Computed values

With r2SCAN+rVV10, we obtain for the etch step (*N)Si(OH)3 + H2O(g) + H2O(g) → *NH + H2O(g) + Si(OH)4(g) (H2O breaking the last Si-N back bond, with a second H2O as the proton's relay; once the site has reacted with 2 H2O) on (0001)-oriented β-Si3N4 covered by OH and NH species at respective areal densities of 6.0 and 6.0 per nm² (cell area 1.50 nm²) (remark: the reference surface relaxed to a lower form; the surface is metastable, as it has a lower form) a Si-O distance at the transition state (a bond that the reaction forms) of 1.78 Å, a O-H distance at the transition state (a bond that the reaction forms) of 1.09 Å, a N-H distance at the transition state (a bond that the reaction forms) of 1.36 Å, an O···H distance in the TS, shorter of the two bonds that break of 1.21 Å, a transition-state O-H bond length, longer of the two bonds broken of 1.38 Å and a silicon–nitrogen separation in the transition state for the bond that breaks of 1.97 Å.